Computed values

compound; case; functional; remark; normal component of the electric field within the film (negative if directed against the polarisation) [MV/cm]
MFM capacitor at 0 V (ferroelectric: Pca21 Hf0.5Zr0.5O2 (111), both electrodes: Pd (111)); 6 cation planes thick, ordered alloy, fcc Pd strained to fit the film, abrupt single-domain model, polarization counted from cubic fluorite; LDA on r²SCAN+rVV10 geometries; not checked against measurements; -1.1
tetragonal BaTiO3(001) thin film (space group P4mm) with platinum (001) top and bottom electrodes shorted together; 16 cation planes thick, ending in TiO2 below and BaO above, fcc Pt strained to fit the film, abrupt single-domain model, polarized toward the top interface, reached by spontaneous reversal from the opposite polarity; PBEsol on r²SCAN+rVV10 geometries; "not checked against measurements; a band edge may be pinned at the Fermi level"; 1.9
short-circuited Ru(0001)/Pca2_1-Hf0.5Zr0.5O2(111)/Ru(0001) heterostructure; 6 cation planes thick, ordered alloy, hcp Ru strained to fit the film, abrupt single-domain model, polarization counted from cubic fluorite, with 1/2 H added for each outermost cation at its top interface, polarized toward the top interface; LDA on r²SCAN+rVV10 geometries; not checked against measurements; 0.5
tetragonal PbTiO3(001) thin film (space group P4mm) with platinum (001) top and bottom electrodes shorted together; 17 cation planes thick, ending in PbO, fcc Pt strained to fit the film, single domain, with Ba in place of all the outermost cations at its top interface, polarized away from the top interface; LDA on r²SCAN+rVV10 geometries; "not checked against measurements; an interface reacted"; -1.6
a shorted capacitor of polar (Pca21) Hf0.5Zr0.5O2 (001) between Ti-ended TiN(111) electrodes; 8 cation planes thick, ordered alloy, rock-salt TiN strained to fit the film, abrupt single-domain model, polarization counted from cubic fluorite, with 1/2 N added for each outermost cation at its top interface, polarized toward the top interface; PBEsol on r²SCAN+rVV10 geometries; "not checked against measurements; a band edge is near the Fermi level in r2SCAN+rVV10, so carriers may spill into the film"; -2.2
a shorted capacitor of polar (Pca21) Hf0.5Zr0.5O2 (001) between Mo(001) electrodes; 8 cation planes thick, ordered alloy, bcc Mo strained to fit the film, abrupt single-domain model, polarization counted from cubic fluorite; r²SCAN+rVV10; "not checked against measurements; the electrode is strained by up to 5.6%"; 1.5
short-circuited NbN(111)/AlN(0001)/NbN(111) capacitor with a wurtzite film and Nb-terminated electrodes; 8 cation planes thick, rock-salt NbN strained to fit the film, abrupt single-domain model; self-consistent HSE06 on r²SCAN+rVV10 geometries; "not checked against measurements; an electrode reconstructed; a hybrid is unreliable in the metal"; -3.0
a shorted capacitor of polar (Pca21) Hf0.5Zr0.5O2 (001) between W(110) electrodes; 8 cation planes thick, ordered alloy, bcc W strained to fit the film, abrupt single-domain model, polarization counted from cubic fluorite, with 1/6 O removed for each outermost cation at its top interface, polarized away from the top interface; PBEsol on r²SCAN+rVV10 geometries; not checked against measurements; 1.6
a shorted capacitor of polar (Pca21) Hf0.5Zr0.5O2 (001) between Si-ended WSi2(001) electrodes; 8 cation planes thick, ordered alloy, tetragonal WSi2 strained to fit the film, abrupt single-domain model, polarization counted from cubic fluorite; PBEsol on r²SCAN+rVV10 geometries; not checked against measurements; 3.2
wurtzite-phase AlN(0001) film with top and bottom NiSi2(110) electrodes shorted together; 8 cation planes thick, fluorite-type NiSi2 strained to fit the film, abrupt single-domain model; LDA on r²SCAN+rVV10 geometries; "not checked against measurements; an electrode reconstructed"; 3.3
short-circuited TaC(111)/GaN(0001)/TaC(111) capacitor with a wurtzite film and C-terminated electrodes; 8 cation planes thick, rock-salt TaC strained to fit the film, single domain; RPBE on r²SCAN+rVV10 geometries; "not checked against measurements; an interface reacted"; 4.5
shorted MFM stack of IrAl(110)/o-HfO2(001) (Pca21)/IrAl(110); 8 cation planes thick, CsCl-type IrAl strained to fit the film, abrupt single-domain model, polarization counted from cubic fluorite; TASK on r²SCAN+rVV10 geometries; "not checked against measurements; sensitive to the k-mesh"; 0.0
MFM capacitor of tetragonal (P4mm) BaTiO3 (001) with its Ir-terminated IrAl(001) top and bottom electrodes shorted; 16 cation planes thick, ending in TiO2 below and BaO above, CsCl-type IrAl strained to fit the film, abrupt single-domain model, polarized away from the top interface; TASK on r²SCAN+rVV10 geometries; "not checked against measurements; the electrode is strained by up to 6.2%; carriers spilled into the film in r2SCAN+rVV10, so barriers and fields reflect a pinned band edge, not the interface"; 0.4
slab of hexagonal wurtzite Al0.75Sc0.25N(0001) in contact on both sides with the (0001) surface of short-circuited zirconium electrodes; 8 cation planes thick, ordered alloy with zigzag chains of the rarer cation, hcp Zr strained to fit the film, single domain; TASK on r²SCAN+rVV10 geometries; "not checked against measurements; an interface reacted"; 6.0
a shorted capacitor of polar (Pca21) Hf0.5Zr0.5O2 (001) between Ir(001) electrodes; 8 cation planes thick, ordered alloy, fcc Ir strained to fit the film, abrupt single-domain model, polarization counted from cubic fluorite; TASK on r²SCAN+rVV10 geometries; "not checked against measurements; the electrode is strained by up to 7.4%; an electrode reconstructed"; 3.1
MFM capacitor of tetragonal (P4mm) PbTiO3 (001) with its Co-terminated CoAl(001) top and bottom electrodes shorted; 17 cation planes thick, ending in PbO, CsCl-type CoAl strained to fit the film, abrupt single-domain model; PBEsol on r²SCAN+rVV10 geometries; "not checked against measurements; sensitive to spin; carriers spilled into the film in r2SCAN+rVV10, so barriers and fields reflect a pinned band edge, not the interface"; -2.2
a shorted capacitor of polar (Pca21) Hf0.5Zr0.5O2 (111) between Au(111) electrodes; 6 cation planes thick, ordered alloy, fcc Au strained to fit the film, abrupt single-domain model, polarization counted from cubic fluorite; PBEsol on r²SCAN+rVV10 geometries; "not checked against measurements; the electrode is strained by up to 7.2%; an electrode reconstructed"; -2.2
t-KNbO3(001) (space group P4mm) between TiC(001) electrodes in short circuit; 16 cation planes thick, ending in NbO2 below and KO above, rock-salt TiC strained to fit the film, abrupt single-domain model, polarized away from the top interface; RPBE on r²SCAN+rVV10 geometries; "not checked against measurements; the electrode is strained by up to 8.1%; sensitive to the k-mesh; carriers spilled into the film in r2SCAN+rVV10, so barriers and fields reflect a pinned band edge, not the interface"; -2.0
slab of hexagonal wurtzite AlN(0001) in contact on both sides with the N-terminated surface of short-circuited MoN(0001) electrodes; 8 cation planes thick, NiAs-type MoN strained to fit the film, abrupt single-domain model; r²SCAN+rVV10; "not checked against measurements; an electrode reconstructed"; 4.4
w-Al0.67Sc0.33N(0001) capacitor (Mo(110) electrodes, shorted, V = 0); 8 cation planes thick, ordered alloy with zigzag chains of the rarer cation, bcc Mo strained to fit the film, abrupt single-domain model, with 1 N added for each outermost cation at its top interface, polarized toward the top interface; RPBE on r²SCAN+rVV10 geometries; not checked against measurements; 5.0
t-BaTiO3(001) (space group P4mm) between VN(001) electrodes in short circuit; 17 cation planes thick, ending in BaO, rock-salt VN strained to fit the film, abrupt single-domain model; RPBE on r²SCAN+rVV10 geometries; "not checked against measurements; carriers spilled into the film in r2SCAN+rVV10, so barriers and fields reflect a pinned band edge, not the interface"; 1.4
short-circuited Al(111)/Pca2_1-ZrO2(001)/Al(111) heterostructure; 8 cation planes thick, fcc Al strained to fit the film, abrupt single-domain model, polarization counted from cubic fluorite; TASK on r²SCAN+rVV10 geometries; "not checked against measurements; the electrode is strained by up to 6.5%"; 0.8
P4mm BaTiO3(001) ferroelectric capacitor with SrO-terminated SrRuO3(001) top and bottom electrodes in short circuit; 17 cation planes thick, ending in TiO2, cubic perovskite SrRuO3 strained to fit the film, abrupt single-domain model, with Hf in place of all the outermost cations at its top interface, polarized away from the top interface; RPBE on r²SCAN+rVV10 geometries; "not checked against measurements; a band edge may be pinned at the Fermi level"; -1.9
MFM capacitor of tetragonal (P4mm) BaTiO3 (001) with its Ru-terminated RuAl(001) top and bottom electrodes shorted; 17 cation planes thick, ending in TiO2, CsCl-type RuAl strained to fit the film, abrupt single-domain model; r²SCAN+rVV10; "not checked against measurements; the electrode is strained by up to 5.9%; carriers spilled into the film in r2SCAN+rVV10, so barriers and fields reflect a pinned band edge, not the interface"; -2.1